Simulation summary

Compound, Space group, Case, Theory, Remark, Result
Sn3Si, Pmma, -, SevenNet-l3i5 (machine-learned potential), -, lowest Γ-point phonon frequency excluding acoustic modes (imaginary reported as negative) 30.32 cm^-1
BaAg2SiS3Se, P1, -, PET-OMat-S+D3(BJ) (machine-learned potential), -, modulus of rigidity (Hill average) 18.05 GPa; E_VRH 48.09 GPa; νH 0.332; polycrystalline P-wave velocity 3.795 km s⁻¹; transverse sound velocity vt of the polycrystalline aggregate 1.905 km s⁻¹; elastic Debye temperature θD 223.0 K
Zn6SeTe3S2, C2, -, r2SCAN, doubtful: it includes the strain energy of another functional's geometry, E_f -0.4 eV/atom
GaPSiS, P3m1, -, MGGAC, -, electron effective mass 0.48 m₀
CsI2, C2/m, -1% (100) biaxial strain, PBEsol, -, mean atomic volume 51 Å³ per atom
Li2CdSnTe4, I-42m, -, r2SCANh, -, computed Eg (direct) 1.696 eV
Mg2AuIn, Fm-3m, -, MACE-MPA-0 (machine-learned potential), -, mean atomic volume 20 Å³ per atom
Ba2PbSrO4, Cmmm, -, optB88-vdW, doubtful: the cell and its end members may not have kept one structure, mixing energy relative to Ba3SrO4 and Pb3SrO4 in the Cmmm structure -10.96 meV atom⁻¹
HfGeN2O, I4mm, constrained to the HfZrN2O lattice, MS0, -, computed electronic band gap 0.0 eV
CaHOF, R3m, +0.8% (0001) biaxial strain, HSE06, -, computed electronic band gap 6.6 eV
LaMoN3, Pmc21, -, r2SCANh, -, computed electronic band gap 2.0 eV
WAu3, P63/mmc, -, r2SCAN+rVV10, -, electronic DOS in a window of about ±0.2 eV centered on the Fermi energy 0.791 states/eV per atom